{"formula": "Gd(SeO3)Cl", "sg": "Pnma", "xc": "DFT-r2SCAN", "Cl a-axis RMS displacement at 298 K [Å]": 0.135, "root-mean-square displacement of chlorine atoms along b at 298 K [Å]": 0.209, "√⟨u_c²⟩ of Cl at 298 K [Å]": 0.126, "O a-axis RMS displacement at 298 K [Å]": 0.145, "root-mean-square displacement of oxygen atoms along b at 298 K [Å]": 0.117, "√⟨u_c²⟩ of O at 298 K [Å]": 0.132}
{"formula": "BaC2S2O6F6", "sg": "C2/c", "xc": "r2SCAN+rVV10", "F a-axis RMS displacement at 298 K [Å]": 0.208, "root-mean-square displacement of fluorine atoms along b at 298 K [Å]": 0.239, "√⟨u_c²⟩ of F at 298 K [Å]": 0.285}
{"formula": "Ca3BiO3Cl3", "sg": "Pnma", "xc": "DFT-r2SCAN", "Ca a-axis RMS displacement at 298 K [Å]": 0.108, "root-mean-square displacement of calcium atoms along b at 298 K [Å]": 0.131, "√⟨u_c²⟩ of Ca at 298 K [Å]": 0.128, "Bi a-axis RMS displacement at 298 K [Å]": 0.095, "root-mean-square displacement of bismuth atoms along b at 298 K [Å]": 0.095, "√⟨u_c²⟩ of Bi at 298 K [Å]": 0.095}
{"formula": "NaY3SiS7", "sg": "P63", "xc": "DFT-r2SCAN", "√⟨u_c²⟩ of S at 298 K [Å]": 0.088, "rms thermal displacement of S atoms normal to the c axis at 298 K [Å]": 0.086}
{"formula": "InAsO4·H2O", "sg": "P-1", "xc": "DFT-r2SCAN", "In a-axis RMS displacement at 298 K [Å]": 0.080, "root-mean-square displacement of indium atoms along b at 298 K [Å]": 0.082, "√⟨u_c²⟩ of In at 298 K [Å]": 0.079, "H a-axis RMS displacement at 298 K [Å]": 0.145, "root-mean-square displacement of hydrogen atoms along b at 298 K [Å]": 0.146, "√⟨u_c²⟩ of H at 298 K [Å]": 0.220}
{"formula": "Cu2Cr3SnS8", "sg": "R-3m", "xc": "DFT-r2SCAN", "√⟨u_c²⟩ of S at 298 K [Å]": 0.080, "rms thermal displacement of S atoms normal to the c axis at 298 K [Å]": 0.080}
{"formula": "alpha-FeSi2", "xc": "DFT-r2SCAN", "√⟨u_c²⟩ of Fe at 298 K [Å]": 0.064, "rms thermal displacement of Fe atoms normal to the c axis at 298 K [Å]": 0.055, "√⟨u_c²⟩ of Si at 298 K [Å]": 0.055, "rms thermal displacement of Si atoms normal to the c axis at 298 K [Å]": 0.066}
{"formula": "Li2Nb2SeS3", "sg": "P3m1", "xc": "DFT-r2SCAN", "√⟨u_c²⟩ of S at 298 K [Å]": 0.069, "rms thermal displacement of S atoms normal to the c axis at 298 K [Å]": 0.073}